Calculated properties

Calculations on CuPbK2I6 [Fm-3m] with r²SCAN yield a formation energy of -1.00 eV per atom.
Calculations on SnGe2Te3 [P3m1] with PET-MAD-S 1.6 (machine-learned potential) yield a formation energy of -0.11 eV per atom.
Calculations on TiLi5NAs2 [P4/mmm] with TPSS yield a formation energy of -0.75 eV per atom.
Calculations on WZrSe4 [P-6m2] with PBE+D3(BJ) yield a formation energy of -0.81 eV per atom.
With PBE+U, we obtain for NbFeSr4O8 [Cmmm] a formation energy of -2.99 eV per atom.
Measurements on TiC (Fm-3m) find a formation enthalpy of -184.1 kJ/mol (298.15 K, oxygen bomb calorimetry). With SevenNet-l3i5 (machine-learned potential), we obtain for titanium monocarbide [P3m1] (remark: doubtful: it includes the strain energy of another functional's geometry) a formation energy of 0.30 eV per atom.
Measurements on InSe (phase not stated) find a formation enthalpy of -28 kcal/mol (298 K). Calculations on indium monoselenide [I4/mcm] with GGA-PBE (remark: doubtful: it includes the strain energy of another functional's geometry) yield a formation energy of -0.44 eV per atom.
With PBE+U, we obtain for MnSr2OF6 [Cc] a formation energy of -3.43 eV per atom.
With GGA-PBEsol, we obtain for GaIn3Cd2O8 [R-3m] a formation energy of -1.57 eV per atom.
With GGA-PBEsol, we obtain for Sn2GeSi5 [Cm] a formation energy of 0.14 eV per atom.
Calculations on Ga2Sc3N5 [Immm] with GGA-PBEsol yield a formation energy of -1.28 eV per atom.
Calculations on TiMoSe4 [P-3m1] with PET-MAD-S 1.6 (machine-learned potential) (remark: doubtful: it includes the strain energy of another functional's geometry) yield a formation energy of -0.93 eV per atom.
With LDA, we obtain for In3NPAs [P3m1] a formation energy of -0.02 eV per atom.
With r²SCAN, we obtain for TiSi2O6 [C222] (remark: doubtful: it includes the strain energy of another functional's geometry) a formation energy of -3.08 eV per atom.
With TPSS, we obtain for InGaZnO4 [R3m] (remark: doubtful: it includes the strain energy of another functional's geometry) a formation energy of -1.67 eV per atom.
With vdW-DF-cx, we obtain for Cr3LiO8 [Pnnm] (remark: not the ground state; doubtful: it includes the strain energy of another functional's geometry) a formation energy of -2.14 eV per atom.
With SevenNet-0 (machine-learned potential), we obtain for TiZrBa2O6 [Fm-3m] (input cell with Fm-3m symmetry) a formation energy of -3.20 eV per atom.
With r²SCAN, we obtain for Ge4WSnO8 [P2/m] (remark: doubtful: it includes the strain energy of another functional's geometry) a formation energy of -1.42 eV per atom.
Calculations on Zn10Rh2Eu [Cmcm] with PBE+U yield a formation energy of -0.27 eV per atom.
With GGA-PBE, we obtain for MoCrN2 [P-3m1] (remark: doubtful) a formation energy of -0.42 eV per atom.
Calculations on Al2TeSe [R3m] with LDA yield a formation energy of -0.51 eV per atom.
Calculations on HfZrSiN3 [P3m1] with GGA-PBE yield a formation energy of -1.01 eV per atom.
With PET-OMat-S (machine-learned potential), we obtain for AlGa6Sb3As4 [R3m] a formation energy of -0.24 eV per atom.
Calculations on Zr2CaBaO6 [Cmmm] with r2SCAN+rVV10 yield a formation energy of -3.58 eV per atom.
Calculations on β-tin(IV) nitride with GGA-PBE yield a formation energy of 0.35 eV per atom.
Calculations on MnBaSO2 [P4/mmm] with r²SCAN (remark: doubtful: it includes the strain energy of another functional's geometry) yield a formation energy of -1.74 eV per atom.
With LDA, we obtain for Al4AsSb3 [Cmmm] a formation energy of 0.16 eV per atom.
Calculations on ZrLu3S4 [Pm-3m] with LDA (remark: doubtful: it includes the strain energy of another functional's geometry) yield a formation energy of -1.95 eV per atom.
In the lab, TaC (cubic face-centered, Fm-3m) shows a formation enthalpy of -34 kcal/mol. With GGA-PBEsol, we obtain for tantalum monocarbide [P63mc] a formation energy of -0.03 eV per atom.
With SevenNet-l3i5 (machine-learned potential), we obtain for Pb2CGe [R3m] a formation energy of 0.46 eV per atom.
Calculations on PbHfBa2O6 [P4/mmm] with TPSS (remark: doubtful: it includes the strain energy of another functional's geometry) yield a formation energy of -2.62 eV per atom.
Calculations on Cd3ZnBe2Se6 [P1] with SevenNet-0+D3(BJ) (machine-learned potential) yield a formation energy of -0.62 eV per atom.